Computed values

Task: estimate the r2SCAN+D3(BJ) result for HfTeSe₄ (P2/m).
Answer: formation energy from the elements -0.76 eV per atom

Task: estimate the GGA-PBEsol result for Cd₂Ge₂PBi₂As (C2).
Answer: V/N 28.3 A^3/atom

Task: estimate the HSE result for a Ga dopant on an Al site (site 2 of 3) in Al₃NiPt₂ (R3m) (x_Ga = 16.7%).
Answer: density of states within about 0.4 eV of the Fermi energy 0.347 states/eV per atom

Q: What does SG4 give for a neutral Sn monovacancy (site 1 of 2) in HgSn₂MgSe₄ (P2/m) (32-atom supercell)?
A: The density of states within about 0.4 eV of the Fermi energy is 0.198 states/eV per atom.

Task: estimate the BEEF-vdW result for the (110) surface of PbCa₃H₂ (Cmcm) (film 13.9 angstroms in thickness).
Answer: ionisation energy 3.12 eV

Q: What does r²SCAN give for Mg15AuC24 (Cm)?
A: The calculated widest band gap in the vicinity of the Fermi level is 0.855 eV and the calculated energy gap between occupied and unoccupied states is 0.000 eV.

Q: What does HSEsol give for an isolated sheet of BiTeSe₄ (P1̄) (3-layer-thick film)?
A: The calculated bandgap energy is 0.00 eV.

Task: estimate the r2SCAN+SOC result for a neutral H interstitial in Sc4BiSe3 (Pmmm) (32-atom cell, from the pure elements) (remark: doubtful: it includes the strain energy of another functional's geometry).
Answer: formation energy 0.19 eV

Q: What does LDA give for a Ge dopant on an Al site (site 2 of 6) in Al₁₁Re₄ (P1̄) (x_Ge = 4.55%)?
A: The density of states within about 0.4 eV of the Fermi energy is 0.197 states/eV per atom.

Task: estimate the rMS-RPBEl result for a Pb dopant on a Tl site in Tl₂CuAgCl₆ (I4/mmm) (1/8 substitution) (remark: doubtful: it includes the strain energy of another functional's geometry).
Answer: substitutional energy -0.45 eV

Q: What does MACE-MPA-0 (machine-learned potential) give for Ca6SnSiO2 (I4/mmm)?
A: The V/N is 22.5 A^3/atom.

Task: estimate the PET-MAD-S 1.6 (machine-learned potential) result for neutral In on the Pd site (site 3 of 5) in InPd₁₄Zr (P4/mmm) (supercell size: 32 atoms, reference: pure elements).
Answer: formation energy -1.80 eV

Task: estimate the r²SCAN result for the (110) surface of Mo₂W₃Nb (Imma) (film 8.1 angstroms in thickness).
Answer: specific surface energy 3.61 J m⁻²

Q: What does PET-MAD-S 1.6 (machine-learned potential) give for the neutral H interstitial in MoTi₄C₄N (R3̄m) (supercell size: 40 atoms, reference: pure elements)?
A: The formation energy is 0.89 eV.

Task: estimate the GGA-PBEsol result for Ni₈PtFeMn₂ (Cm).
Answer: calculated bandgap energy 0.00 eV

Q: What does r²SCAN give for a neutral Sn vacancy (next to 6 Ni) in Ni3InSn5 (P6/mmm) (27-atom cell)?
A: The density of states within about 0.4 eV of the Fermi energy is 0.558 states/eV per atom.